Compound & Space group & Method & Main component V$_{zz}$ of the EFG tensor at Rh [×10²¹ V/m²] & η$_Q$(Rh) \\
\hline
monoclinic RhLa$_3$Si$_3$ & #12 & DFT (r2SCAN) & 5.11 & 0.75 \\